We ran HSE on LiSb3O8 in P21/c, no. 14 and found that its mean electron mass is 0.32 electron masses. When Kr in Fm-3m, no. 225 is calculated with LDA+SOC, the mean electron mass is 0.51 electron masses. In experiments on Kr (solid, Fm-3m), the electron mass is 0.5 m_e (from Wannier series of methyl iodide impurity, impurity absorption spectra). When C5H7N11O6 in P-1, no. 2 (under 0.5 GPa pressure) is calculated with rVV10 (remark: doubtful), the mean electron mass is 4.01 electron masses. We ran r²SCAN on Ca2GeS4 in P21/m, no. 11 and found that its mean electron mass is 0.73 electron masses. We ran GGA-PBEsol on Y2ZnPtO6 in C2/m, no. 12 (remark: doubtful) and found that its mean electron mass is 1.59 electron masses. We ran r²SCAN on Ag3PS4 in Pmn21, no. 31 and found that its mean electron mass is 0.25 electron masses. We ran rVV10 on C18H4F4N4S4 in P-1, no. 2 (remark: doubtful) and found that its mean electron mass is 2.25 electron masses. We ran rVV10 on GeHF3 in P63, no. 173 (under 8 GPa pressure) (remark: doubtful: two programs disagree under rVV10) and found that its mean electron mass is 2.85 electron masses.